| Compound | Space group | Case | Method | Result |
|---|---|---|---|---|
| rhombohedral Nb₂Ti₃C₅ | No. 166 | neutral C vacancy defect (site 2 of 3), 40-atom cell | DFT-PBEsol | density of states within about 0.4 eV of the Fermi level 0.297 states/eV per atom |
| cubic Sr₄TaTi₃O₁₂ | No. 229 | neutral O self-interstitial, 40-atom cell | DFT-HSE06 | density of states within about 0.4 eV of the Fermi level 0.000 states/eV per atom |
| tetragonal TaFe₂Pt | No. 119 | Co incorporated on the Fe sublattice (site 1 of 2), 1 in 18 | DFT-PBEsol | density of states within about 0.4 eV of the Fermi level 0.873 states/eV per atom; spin polarisation near the Fermi level -47.10 %; net spin moment of the cell 31.36 μB; largest spin moment on one atom 2.039 μB |
| trigonal Hf₂Nb₄CN₅ | No. 156 | neutral Hf vacancy defect (next to 6 N), 48-atom cell | BEEF-vdW | density of states within about 0.4 eV of the Fermi level 0.260 states/eV per atom |
| trigonal ordered Hf₀.₂₅Zr₀.₇₅Se₁.₅Te₀.₅ | No. 156 | - | optB88-vdW | density of states within about 0.4 eV of the Fermi level 0.231 states/eV per atom |
| tetragonal Zr₄FeCo | No. 97 | Hf incorporated on the Zr sublattice, 1 in 16 | DFT-r2SCAN | density of states within about 0.4 eV of the Fermi level 0.926 states/eV per atom |
| γ-molybdenum monocarbide | No. 187 | Gd incorporated on the Mo sublattice, 1 in 18 | DFT-PBEsol | density of states within about 0.4 eV of the Fermi level 0.347 states/eV per atom; spin polarisation near the Fermi level -0.92 %; net spin moment of the cell 7.182 μB; largest spin moment on one atom 6.805 μB |
| La7BiSb2N2 | I4/mmm | - | r²SCAN+SOC | density of states within about 0.4 eV of the Fermi level 0.773 states/eV per atom |
| hexagonal Mg₂Cu₃Ge | No. 194 | Li incorporated on the Mg sublattice, 1 in 12 | DFT-PBEsol | density of states within about 0.4 eV of the Fermi level 0.215 states/eV per atom |
| trigonal Ta₂CrC₃ | No. 164 | Hf incorporated on the Cr sublattice, 1 in 8 | DFT-HSE06 | density of states within about 0.4 eV of the Fermi level 0.169 states/eV per atom; spin polarisation near the Fermi level -11.41 %; net spin moment of the cell 18.29 μB; largest spin moment on one atom 2.607 μB |
| SrY2Sn9 | P4/mmm | neutral Sn vacancy (site 3 of 4), 24-atom cell | DFT-HSE06 | density of states within about 0.4 eV of the Fermi level 0.437 states/eV per atom |
| Mg14MnBi | P-6m2 | neutral Mn-on-Mg antisite (next to 12 Mg), 32-atom cell | DFT-PBEsol | density of states within about 0.4 eV of the Fermi level 0.509 states/eV per atom; spin polarisation near the Fermi level -23.71 %; net spin moment of the cell 10.02 μB; largest spin moment on one atom 3.811 μB |